{"compound": "W(110) (clean surface)", "system": "surface W atom (bonded to 10 W, and to Si of the adsorbate; 0.1 Å above the adsorbate-free surface's top heavy atom) beside reacted SiH2I2 (split into SiH2 (on W) and 2 × I (on W)), coverage 0.88 per nm²", "method": "RPBE ΔSCF on r²SCAN+rVV10 geometries", "remark": "its lab check passed, but had no case like this; other products may be lower", "binding energy of the W 4f7/2 photoemission line (zero at the Fermi level, calibrated using one measured line) [eV]": 31.16, "W 4f7/2 chemical shift referenced to the substrate's own W 4f7/2 line [eV]": -0.23}